Simulation summary

- ZrSiO4 (I41/amd), Rh on Si's site: HSE (remark: the carriers may be the host's own; a charge may not be stable) lower end of the stable charge-state range -5 e
- InAlP2 (P-4m2), interstitial Cr: r2SCAN with HSE06 band edges (remark: a lower state may be missing; a further charge may be stable) lower end of the stable charge-state range 0.00 e
- rhombohedral BaTiO3, platinum interstitial: r2SCAN with HSE06 band edges (remark: a lower state may be missing; a further charge may be stable) lower end of the stable charge-state range 1 e
- orthorhombic Sb2Se3 (Pnma, orthorhombic), tin substitutional on selenium, Wyckoff 4c, CN = 3 (Sb), d_avg = 2.87 Å: DD-RSH-CAM (remark: a further charge may be stable; a charge may not be stable; a lower state may be missing) lower end of the stable charge-state range -2 e
- zinc-blende ZnSe (F-43m), Bi on Se's site: r2SCAN with HSE06 band edges (remark: this method missed its lab check) lower end of the stable charge-state range -1 e
- cubic La2O3 (Ia-3), interstitial Ar: DD-RSH-CAM (remark: the carriers may be the host's own; a lower state may be missing; this method missed its lab check) lower end of the stable charge-state range -1 e
- rock-salt PbSe (Fm-3m), interstitial As: HSE (remark: a lower state may be missing; a further charge may be stable; this method missed its lab check) lower end of the stable charge-state range -1 e
- cubic SrTiO3 (Pm-3m), interstitial Ar: DD-RSH-CAM (remark: the carriers may be the host's own; a lower state may be missing; the guest may have taken a host atom's site; this method missed its lab check) lower end of the stable charge-state range 0.00 e
- polar orthorhombic ZrO2, chlorine interstitial: r2SCAN with HSE06 band edges (remark: a lower state may be missing; a charge may not be stable; the carriers may be the host's own; a further charge may be stable) lower end of the stable charge-state range -4 e
- HfZrO4 (P21, monoclinic), palladium substitutional on hafnium, ordered alloy: HSE lower end of the stable charge-state range -4 e
- 2H-MoSe2 (P63/mmc, hexagonal), iron substitutional on molybdenum: r2SCAN+rVV10 with HSE06 band edges (remark: a further charge may be stable; a charge may not be stable; this method missed its lab check) lower end of the stable charge-state range -2 e
- Al7BN8 (Cm, monoclinic), iridium substitutional on boron, ordered alloy: DD-RSH-CAM (remark: a charge may not be stable; the carriers may be the host's own) lower end of the stable charge-state range -4 e